wurtzite AlN co-doped with Li (16.7% of cation sites) and Ta (16.7% of cation sites), unstressed, disorder represented by a single Al32Li8Ta8N48 quasirandom cell / r²SCAN+rVV10 (remark: not checked against measurements) / cell length a: 3.219 Å / unit-cell dimension along the c axis: 4.845 Å
beta-Si3N4 (0001) with 6.0 OH and 6.0 NH groups per nm², reaction Ru(tmm)(CO)3 → Ru(tmm)(CO)2* + CO (Ru(tmm)(CO)3 = tricarbonyl(trimethylenemethane)ruthenium) at a full inhibitor layer of bis(dimethylamino)dimethylsilane (bound by SiMe2(NMe2)2 + H* → SiC4H12N* + C2H7N; 2.0 per nm²), A = 1.50 nm², P = 10 Pa / transition-state theory on r²SCAN+rVV10 (remark: not checked against measurements; from a constrained structure, not a true saddle; the slab has a lower form; with estimated vibrations) / log10 of the first-order pre-exponential factor for reaction of the adsorbed species in s⁻¹ at 250 °C: 13.6 / log10 of the first-order rate constant for reaction of the adsorbed species, in s⁻¹, at 250 °C: -20.5
CH3C(CH)CH2 adsorbed on the Al/Rh termination of RhAl(110) / optB88-vdW//rev-vdW-DF2 (remark: the same calculation in rev-vdW-DF2 missed its lab check) / energy of formation from CH4(g) and H2(g): 3.63 eV
clean Ru(0001), band of the symmetric Ru-O stretch of O bonded to three Ru (one mode per cell) at the reacting site after the step MoO2Cl2 → MoOCl2* + O*, cell area 1.0 nm² / DFT-PBEsol (remark: the product may have lower forms) / d_avg of the bonds involved in the stretching mode: 1.979 Å